Computed values

Within PBE+D3(BJ), Ag4ClI3 in P3m1, no. 156 is found to have an average electron effective mass of 0.23 m_e.

Within DFT-r2SCAN, BaSrTi2O6 in P4/mmm, no. 123 (ordered, space group P4/mmm, 33% unlike pairs) (remark: doubtful: it includes the strain energy of another functional's geometry) is found to have a total energy with respect to the I4mm-ordered phase of -6.898 meV per atom.

Within PET-OMat-S (machine-learned potential), ZrTi3Si3Ge in Pm, no. 6 (ε_biax = +0.8% in the (001) plane) is found to have a V/N of 16.2 Å3/atom.

Within PET-OMat-S (machine-learned potential), HfTa3C4 in Pm-3m, no. 221 is found to have a V/N of 11.5 Å3/atom.

W2Fe4O9 in P-3c1, no. 165 was studied in PBE+U, where its maximum atom-resolved spin moment equals 4.230 Bohr magnetons.

Within DFT-PBE, alpha-quartz SiO2 (ε_biax = +3% in the (11-20) plane) is found to have a strain energy of 6.834 meV per atom and a direction-averaged in-plane stress σ_ip (positive for tension) of 3.192 GPa.

Within DFT (LDA), In6AlP7 in I-4m2, no. 119 is found to have an E_f of -0.27 eV atom⁻¹.

Within rVV10, NiBN2 in P-6m2 is found to have a Fermi-level density of states of 0.404 states/eV per atom.

Cd4S3Se in P3m1, no. 156 was studied in r2SCAN+SOC, where its E_f equals -0.80 eV atom⁻¹.

Within HSE06@PBE, ZrSnS3Se in P3m1, no. 156 is found to have a computed minimum direct energy gap of 2.199 eV.

Within DFT-PBE, Mg4SeTe3 in P3m1 is found to have a ρ of 3.575 g/cc, a mean nearest-neighbour distance of 2.727 angstrom, a lattice constant a of 4.519 angstrom, a lattice parameter c of 14.68 angstrom and an avg. NN distance at the Mg site (4 neighbors) of 2.765 angstrom.

Within rigid-ion Morse (force field), MgZn4O5 in P3m1, no. 156 (+1% biaxial strain parallel to (0001), zero out-of-plane strain) is found to have a strain energy of 2.397 meV per atom and a direction-averaged in-plane stress σ_ip (positive for tension) of 3.199 GPa.

CdHgZn3S5 in R3m, no. 160 (ε_biax = -1.5% in the (11-20) plane) was studied in SevenNet-0 (machine-learned potential), where its V/N equals 22.3 Å3/atom.

LaYPt4Ga4 in P4mm, no. 99 (ε_biax = -2% in the (001) plane) was studied in DFT-r2SCAN, where its V/N equals 18.6 Å3/atom.

Within DFT-PBEsol, CdHgZnTe3 in P3m1, no. 156 (remark: doubtful: the gap is so narrow that the bands may be crossed or inverted) is found to have a computed minimum direct energy gap of 0.068 eV.

Within DFT-r2SCAN, LuAu3Al7 in R-3c (+1% uniaxial strain along [11-20]) is found to have a density of states within about 0.4 eV of the Fermi energy of 0.179 states/eV per atom, a strain energy of 0.728 meV per atom and a σ (uniaxial, tension positive) of 1.348 GPa.

Within MACE-MPA-0+D3(BJ) (machine-learned potential), GeSiN2 in R3m, no. 160 (+2% biaxial strain parallel to (0001), zero out-of-plane strain) is found to have a strain energy of 10.01 meV per atom and a direction-averaged in-plane stress σ_ip (positive for tension) of 5.947 GPa.

TiW in Cmmm, no. 65 was studied in revTPSS, where its computed band gap equals 0.00 eV.

Ti3TaCo12 in R-3m, no. 166 (ε_biax = -1.2% in the (0001) plane) was studied in EAM (force field), where its strain energy equals 3.839 meV per atom and its direction-averaged in-plane stress σ_ip (positive for tension) equals -4.192 GPa.

CdBeZn2Se2Te2 in Cmm2, no. 35 was studied in DFT-r2SCAN, where its E_f equals -0.63 eV atom⁻¹.

YGa2N3 in P-3m1, no. 164 was studied in DFT-PBE, where its Debye temperature from elastic wave velocities equals 495.0 K.

ZrMoGeSi3 in Amm2, no. 38 was studied in PET-MAD-S 1.6 (machine-learned potential), where its bulk elastic modulus equals 144 GPa.

CaGaGeH in P3m1, no. 156 was studied in GW (G₀W₀@LDA), where its computed band gap equals 0.86 eV.

Within DFT-r2SCAN, MnBO3 in C2/c is found to have a maximum atom-resolved spin moment of 3.840 Bohr magnetons.

Ba3Ti2SnO9 in Cmmm, no. 65 (ε_biax = -2% in the (001) plane) was studied in DFT-PBE (remark: doubtful), where its hole effective mass m_h* harmonically averaged over directions equals 1.136 m_e.

Ga2AlBN4 in Pm was studied in DFT-r2SCAN, where its computed minimum direct energy gap equals 3.382 eV.

21R-SiC in R3m (+6.75% shear strain between [11-20] and [1-100]) was studied in GFN1-xTB (tight binding), where its hole effective mass m_h* harmonically averaged over directions equals 1.008 m_e. Experiment gives unstrained SiC (alpha, wurtzite, P63mc) a hole mass of 1 m_e (300 K).

Within DFT-PBEsol, CdHgZnS3 in Imm2, no. 44 is found to have a bulk elastic modulus of 66 GPa.

Ag2Li4BiSb in P4/nmm (-1% uniaxial strain along [100]) was studied in DFT-PBEsol, where its density of states within about 0.4 eV of the Fermi energy equals 0.177 states/eV per atom, its strain energy equals 0.436 meV per atom and its σ (uniaxial, tension positive) equals -0.789 GPa.

Within DFT-r2SCAN, Cs4FeO3 in P-1, no. 2 is found to have a maximum atom-resolved spin moment of 3.500 Bohr magnetons.

Within DFT (LDA), CdGe4Se2Te3 in I4mm, no. 107 is found to have a V/N of 24.6 Å3/atom.

La2ScFeO6 in P4/mmm, no. 123 (at the lattice parameters of La2ScAlO6) was studied in DFT-PBEsol (remark: doubtful), where its spin polarisation near the Fermi level equals -78.47 % and its maximum atom-resolved spin moment equals 2.097 Bohr magnetons.